First-principles data

We ran DFT-PBEsol on the point defect B_i in AlN (aluminum nitride) (in the q = +1 charge state) and found that its d_NN(B–N) is 1.30 Å, its B–N stretching force constant for the nearest N atom is 57.1 eV/Å², its d_NN(B–Al) is 1.98 Å, its B–Al stretching force constant for the nearest Al atom is 14.4 eV/Å², its interatomic distance r between B and its 2nd–4th closest Al atoms is 2.41 Å and its B–Al stretching force constant for the 2nd to 4th nearest Al atoms is 3.3 eV/Å².